## Cd2Mn2SSe3 (P1), +2.4% axial strain in the [001] direction
r²SCAN results
electron effective mass: 0.20 electron masses

## LaMnSbO6 (P312), at 3 GPa
HSE results
remark: doubtful
electron effective mass: 1.84 electron masses

## CaGeTe2 (Fd-3m)
WC results
electron effective mass: 0.23 electron masses

## GaB3N2As2 (Pmm2)
r2SCAN+D3(BJ) results
remark: doubtful: the gap is so narrow that the bands may be inverted
electron effective mass: 0.07 electron masses

## AuNCO (R-3)
r2SCAN+D3(BJ) results
remark: doubtful
electron effective mass: 1.46 electron masses

## ZnAl2O4 spinel (Fd-3m), +4.5% shear strain between [001] and [110]
LDA results
electron effective mass: 0.35 electron masses

## C4H5Cl3O3 (P-1), at 6 GPa
r2SCAN+D3(BJ) results
electron effective mass: 2.08 electron masses

## SnPt2S3Se3 (P3m1), -0.8% biaxial strain in the (0001) plane
EV93 results
remark: doubtful
electron effective mass: 0.53 electron masses

## ScZn3AlO6 (R3m)
rVV10 results
electron effective mass: 0.32 electron masses

## C22H12Te4 (P-1)
rev-vdW-DF2 results
remark: doubtful
electron effective mass: 2.78 electron masses

## HfSnS4 (P-3m1)
r²SCAN results
electron effective mass: 0.55 electron masses

## K2PdHg2Cl8 (C2/m)
LDA results
remark: doubtful: it relaxed to a cell whose proportions differ from the given one's by over 8%
electron effective mass: 1.70 electron masses

## CsCrTe2 (R3m), -0.5% (0001) biaxial strain
r²SCAN results
electron effective mass: 0.36 electron masses

## beryllia (P4_2/mnm), biaxially strained by +3% in the (100) plane, cell otherwise fixed
LDA results
electron effective mass: 0.57 electron masses

## RbAgSiBr6 (P312)
HSE results
electron effective mass: 0.69 electron masses

## BiSbSe2Te (R-3m)
r2SCAN+D3(BJ) results
electron effective mass: 0.13 electron masses

## Ga3B3As4P2 (P3m1)
TASK results
electron effective mass: 0.24 electron masses

## CH7P7O4 (Pc), +1% (100) biaxial strain
rVV10 results
electron effective mass: 2.44 electron masses

## Y2ScGaN4 (Pmm2)
r²SCAN results
electron effective mass: 0.28 electron masses

## K6Fe2O5 (Cm)
GGA-PBEsol results
remark: doubtful
electron effective mass: 4.52 electron masses

## Cd3Hg2S5 (Imm2), -0.75% biaxial strain in the (001) plane
r²SCAN results
electron effective mass: 0.09 electron masses

## CdPb4SeTe4 (Imm2)
SG4 results
remark: doubtful
electron effective mass: 0.21 electron masses

## α-CF4 (C2/c)
r2SCAN+D3(BJ) results
electron effective mass: 0.67 electron masses

## Cd5MgS5Se (Cm)
LDA results
electron effective mass: 0.12 electron masses